Simulation summary

[EV93] hexagonal tantalum niobium vanadium nitride (TaNb2VN4) (space group P-6m2, hexagonal), (11-20)-oriented surface, film 4.3 angstroms in thickness: electron work function = 3.45 eV
[PBEsol] tetragonal intermetallic MgSc4Ag5 (space group P4/mmm, tetragonal), neutral Ag-site vacancy (VAg) (site 3 of 3), 40 atoms per supercell: average DOS within approximately ±0.4 eV of the Fermi level = 0.905 states/eV per atom
[r2SCAN] rhombohedral silver tin chloride (AgSnCl3) (space group R-3, rhombohedral), (0001)-oriented surface, film 12.0 angstroms in thickness: VBM depth below vacuum = 6.92 eV
[mBEEF] Ni3AlAg2Cu9 (space group Cm): magnetic moment per atom = 0.08 μ_B/atom
[PBEsol] orthorhombic intermetallic Fe3RuCo2Ni2 (space group Fmm2, orthorhombic): heat of formation = 0.05 eV atom⁻¹
[EV93] tetragonal intermetallic MgLa9Sn2 (space group P4/mmm, tetragonal), neutral antisite Mg on the Sn sublattice (MgSn), 24 atoms per supercell: average DOS within approximately ±0.4 eV of the Fermi level = 1.339 states/eV per atom
[PBEsol] triclinic AsIn7N6 (space group P1, triclinic), neutral In-site vacancy (VIn) (site 1 of 7), 28 atoms per supercell: average DOS within approximately ±0.4 eV of the Fermi level = 0.102 states/eV per atom
[r2SCAN] ZrTi3Ge3Si5 (space group P2), As substituting for Ge (next to 2 Ge, 3 Si, 3 Ti and 2 Zr), 1 in 9: unit-cell parameter a = 4.938 Å, cell length b = 8.531 Å, c lattice constant = 5.011 Å, average distance from the dopant site to its 10 nearest neighbors = 2.786 Å, volumetric strain based on volume per atom = -0.060 %
[SevenNet-l3i5 (machine-learned potential)] monoclinic titanium platinum silicide (Ti3PtSi4) (space group Pm, monoclinic), substitutional Ta impurity at the Ti site (TaTi) (site 3 of 3), on 1 of 12 sublattice sites: energy of substitution = 0.53 eV
[PET-OMat-S (machine-learned potential)] orthorhombic Cd3Se2Te (space group Fdd2, orthorhombic), substitutional As impurity at the Se site (AsSe) (site 2 of 3), on 1 of 8 sublattice sites: energy of substitution = 1.65 eV
[PBEsol] rhombohedral cesium lanthanum telluride (CsLaTe2) (space group R3m, rhombohedral), (11-20)-oriented surface, film 4.7 angstroms in thickness: surface energy σ = 0.34 J m⁻²
[LDA] hexagonal manganese tin germanide (Mn3SnGe2) (space group P6/mmm, hexagonal), substitutional Cd impurity at the Sn site (CdSn), on 1 of 6 sublattice sites (remark: doubtful: it includes the strain energy of another functional's geometry): energy of substitution = 1.81 eV